Calculated properties

Si(100)-(2×1):H with one H on each dimer atom, etch step (*Si)2(*SiH)SiH + Cl2(g) → (*Si)(*SiH)SiHCl + *SiCl (Cl2 breaking the Si-Si back bond), 1.18 nm² cell | HSE06-D3(BJ)//r2SCAN+rVV10 (remark: not checked against measurements) | adsorption energy before reaction (negative if bound) -0.29 eV
α-cristobalite SiO2(101) with 4.9 F per nm², etch step (*O)3SiF + CHF3(g) → (*O)2SiF2 + *OCHF2 (CHF3 breaking the Si-O back bond), 1.63 nm² cell | rev-vdW-DF2//r2SCAN+rVV10 (remark: not checked against measurements) | reactant adsorption energy (negative if bound) -0.20 eV | ΔE_rxn from isolated reactants to product 0.58 eV | reaction energy E_rxn of product formation at the best site located, referenced to infinitely separated reactants 0.48 eV